DFT results

Within evGW0@r2SCAN, AgLi2InF6 [R3, no. 146] (on the lattice of NaLi2InF6) is found to have a calculated lowest direct bandgap of 6.001 eV.
Pt2Sn5 [R-3m, no. 166] was studied in HISS+SOC, where its calculated band gap E_g equals 0.00 eV.